Computed values

Compound & Symmetry & Case & Functional & Remark & Result \\
\hline
PtMo2Se2Te4 & P-6m2 & - & OFR2 & - & N(E) within ~0.2 eV of E_F 0.373 states/eV per atom \\
Ta3Fe2Au & P4/mmm, No. 123 & - & HSE06 & doubtful: a missing or small moment may come from starting with too little spin, or none & N(E) within ~0.2 eV of E_F 0.419 states/eV per atom \\
ZrRhAs & P4/nmm & - & LDA & - & N(E) within ~0.2 eV of E_F 0.784 states/eV per atom \\
SrCuSe2 & Cmcm, No. 63 & -1.2% (001) biaxial strain & PBEsol & - & N(E) within ~0.2 eV of E_F 0.137 states/eV per atom; E(ε) − E(0) 2.367 meV atom⁻¹; avg. in-plane stress (+ = tension) -1.210 GPa \\
Hf5In & Cmmm & - & MS-PBEl & - & N(E) within ~0.2 eV of E_F 1.089 states/eV per atom \\
Mn4NiAl5 & P4/mmm, No. 123 & - & r2SCAN & - & N(E) within ~0.2 eV of E_F 0.466 states/eV per atom; spin polarization near E_F -25.56 %; largest local spin magnetic moment μ_spin 2.849 Bohr magnetons \\
Rh5Al3 & Cmmm, No. 65 & +2% (010) biaxial strain & PBEsol & - & N(E) within ~0.2 eV of E_F 0.691 states/eV per atom; E(ε) − E(0) 10.93 meV atom⁻¹; avg. in-plane stress (+ = tension) 6.145 GPa \\
Li7Al & P-1 & on the lattice of Ag7Al & MS-B86bl & - & N(E) within ~0.2 eV of E_F 0.349 states/eV per atom \\
Au6InSb & I4/mmm, No. 139 & - & OFR2 & - & N(E) within ~0.2 eV of E_F 0.304 states/eV per atom \\
Sc6ZrSnO2 & Cm, No. 8 & - & AM05 & - & N(E) within ~0.2 eV of E_F 1.040 states/eV per atom \\
Zr4TaC5 & I4/m, No. 87 & - & LDA & - & N(E) within ~0.2 eV of E_F 0.211 states/eV per atom \\
Ti2SnN & P63/mmc, No. 194 & - & SCAN & - & N(E) within ~0.2 eV of E_F 0.726 states/eV per atom \\
Ca2InGaN2 & P4mm, No. 99 & - & HSE06 & - & N(E) within ~0.2 eV of E_F 0.108 states/eV per atom \\
TiMnTe4 & C2/m, No. 12 & 8 GPa & HSE06 & - & N(E) within ~0.2 eV of E_F 0.274 states/eV per atom; spin polarization near E_F 50.82 %; largest local spin magnetic moment μ_spin 3.856 Bohr magnetons \\
Sc2SiSe & R-3m, No. 166 & - & LAK & - & N(E) within ~0.2 eV of E_F 0.164 states/eV per atom; average band velocity magnitude at E_F 5.596 10⁵ m/s \\
L12 AgCu3 & Pm-3m & on the lattice of PdCu3 & LDA & doubtful: the k-mesh, or the interpolation on it, may be too coarse & N(E) within ~0.2 eV of E_F 0.325 states/eV per atom; average band velocity magnitude at E_F 8.849 10⁵ m/s \\
CoMnS3 & P21/m, No. 11 & - & PBEsol+SOC & - & N(E) within ~0.2 eV of E_F 0.459 states/eV per atom; largest local spin magnetic moment μ_spin 2.238 Bohr magnetons; magnitude of the largest atomic orbital magnetic moment 0.004 Bohr magnetons \\
V3Re4Si & Pmmm, No. 47 & - & SOGGA & - & N(E) within ~0.2 eV of E_F 0.531 states/eV per atom \\
CaCrMoO6 & Cm & - & PBEsol & - & N(E) within ~0.2 eV of E_F 0.403 states/eV per atom; spin polarization near E_F 96.02 %; largest local spin magnetic moment μ_spin 1.375 Bohr magnetons \\
Hf5In4Al & P4/mmm, No. 123 & - & PBEsol & - & N(E) within ~0.2 eV of E_F 0.717 states/eV per atom \\
Nb5O2 & I4/mmm, No. 139 & - & r²SCAN+D3(BJ) & - & N(E) within ~0.2 eV of E_F 0.582 states/eV per atom; G_H 74.07 GPa; Hill-averaged Young's modulus 200.1 GPa; C11 335.8 GPa; C12 206.8 GPa; C13 131.4 GPa \\
Hf6RuGa2 & P-62m, No. 189 & 8 GPa & vdW-DF2 & - & N(E) within ~0.2 eV of E_F 0.911 states/eV per atom \\
ZrPt6Ag & P4/mmm, No. 123 & +1.2% (001) biaxial strain & vdW-DF & - & N(E) within ~0.2 eV of E_F 0.900 states/eV per atom \\
SrCoPdO6 & P312, No. 149 & - & N12 & - & N(E) within ~0.2 eV of E_F 0.570 states/eV per atom; spin polarization near E_F -91.61 %; largest local spin magnetic moment μ_spin 0.964 Bohr magnetons \\
ZrRh6Al & P4/mmm, No. 123 & under biaxial strain of +2% in the (001) plane, other dimensions fixed & PBEsol & - & N(E) within ~0.2 eV of E_F 0.836 states/eV per atom; E(ε) − E(0) 16.89 meV atom⁻¹; avg. in-plane stress (+ = tension) 9.385 GPa \\
TiSiP & P4/nmm, No. 129 & +1.5% uniaxial strain parallel to [110] & r2SCAN & - & N(E) within ~0.2 eV of E_F 0.340 states/eV per atom; E(ε) − E(0) 3.178 meV atom⁻¹; σ_uniaxial (tensile > 0) 4.586 GPa \\
Sr2HfNbS6 & P4/mmm, No. 123 & - & HSE12s & doubtful: the k-mesh, or the interpolation on it, may be too coarse & N(E) within ~0.2 eV of E_F 0.129 states/eV per atom \\
Y3NiZn2Al3 & P-62m & - & MS-B86bl & - & N(E) within ~0.2 eV of E_F 0.622 states/eV per atom \\
In4Bi3Sb & I4mm, No. 107 & - & PBEsol & - & N(E) within ~0.2 eV of E_F 0.263 states/eV per atom \\
BiVF6 & R-3, No. 148 & - & LAK & doubtful: the run may have ended in a false, metastable or unconverged electronic or spin state & N(E) within ~0.2 eV of E_F 0.970 states/eV per atom; spin polarization near E_F 100 % \\
TaNbTe & P4mm, No. 99 & - & vdW-DF-cx & - & N(E) within ~0.2 eV of E_F 0.752 states/eV per atom \\
Sc2InN & R-3m & +1% uniaxial strain along [0001] & MN15-L & - & N(E) within ~0.2 eV of E_F 0.477 states/eV per atom; average band velocity magnitude at E_F 4.937 10⁵ m/s \\